Simulation summary

- Ba2La2CuAgO8 in Amm2, no. 38: mBEEF (remark: doubtful: it includes the strain energy of another functional's geometry) energy of mixing from BaLaCuO4 and BaLaAgO4 in the I4mm structure -6.826 meV/atom